compound & system & theory & remark & effective correlation energy U (charge 0) [eV] \\
\hline
Ga_Si near the SiO2/Al0.25Ga0.75N polar-face interfaces & amorphous SiO2 on Al0.25Ga0.75N(000-1) (N face), interface no. 2, 1.2 Å from the interface into the SiO2, nearest neighbours 1 N + 3 O & r2SCAN meta-GGA & one site in one model; includes a wider rearrangement of the stack; involves a charge at which the stack's own anions bond to each other; the same calculation in HSE06 missed its lab check & -1.18 \\